DFT results

With r²SCAN+U, we obtain for cubic RbMnCl3 (rubidium trichloromanganate) [Pm-3m, #221] a Rb 4p orbital occupancy per atom of 6.0, an occupied Rb 4p band center relative to the valence band maximum of -8.91 eV, a Mn 3d orbital occupancy per atom of 5.2, an occupied Mn 3d band center relative to the valence band maximum of -2.39 eV, a Cl 3p orbital occupancy per atom of 5.7 and an occupied Cl 3p band center relative to the valence band maximum of -1.68 eV. Calculations on rhombohedral CsGdTe2 [R-3m, #166] with r²SCAN+rVV10 yield a Cs 5p orbital occupancy per atom of 6.0, an occupied Cs 5p band center relative to the valence band maximum of -8.63 eV, a Gd 5d orbital occupancy per atom of 1.8, a Gd 4f orbital occupancy per atom of 7.1, an occupied Gd 4f band center relative to the valence band maximum of -5.05 eV and a Te 5s orbital occupancy per atom of 1.7. Calculations on triclinic C8H8N8O7 [P-1, #2] with r²SCAN+rVV10 yield a N 2p orbital occupancy per atom of 2.7 and an occupied N 2p band center relative to the valence band maximum of -5.97 eV. Calculations on Y4ScTe5 [I4/mmm] with r²SCAN+rVV10 yield an Y 4d orbital occupancy per atom of 2.3, a Sc 3d orbital occupancy per atom of 1.9, a centre of gravity of the occupied Sc 3d states with respect to the Fermi energy of -2.99 eV, a Te 5s orbital occupancy per atom of 1.6, a centre of gravity of the occupied Te 5s states with respect to the Fermi energy of -12.75 eV and a Te 5p orbital occupancy per atom of 4.5.